| formula | symmetry | system | experiment | method | remark | energy of formation [eV/atom] |
|---|---|---|---|---|---|---|
| IrCu | #2 | - | - | PET-OMAD-S (machine-learned potential) | - | 0.45 |
| B2 MgAu | Pm-3m | - | - | DFT (PBEsol) | - | -0.62 |
| YGa4N5 | #71 | - | - | DFT (PBE) | - | -0.24 |
| ordered Ge0.5Si0.5O2 | #1 | P1 site ordering, fraction of unlike pairs = 50% | - | SevenNet-l3i5 (machine-learned potential) | doubtful: the cells may differ in a second way, such as a distortion that only some of them made, so their differences needn't come from the stated change | -2.20 |
| ScInGaN3 | #44 | - | - | PET-OMat-S (machine-learned potential) | - | -0.67 |
| Zr2Ga3Al3 | I-4m2 | - | - | r2SCAN meta-GGA | doubtful: it includes the strain energy of another functional's geometry | -0.53 |
| ordered In0.25Ga0.375Sc0.375N | #6 | - | - | PET-OMAD-S (machine-learned potential) | - | -0.85 |
| K3Fe2NiF9 | #123 | - | - | PBE+U | - | -2.76 |
| La2AgPbSi2 | #44 | - | - | optB88-vdW | doubtful: it includes the strain energy of another functional's geometry | -0.39 |
| HfSnSe4 | #88 | - | - | DFT (PBE) | - | -0.66 |
| 6H-ZnS | #186 | initial space group P63mc, form 2 | ZnS (F-43m): formation enthalpy = -205.98 kJ/mol (298 K, more stable of two crystalline forms) | r2SCAN meta-GGA | - | -0.98 |
| Ba2Ag2CSe | #187 | - | - | DFT (PBE) | doubtful: it includes the strain energy of another functional's geometry | -0.07 |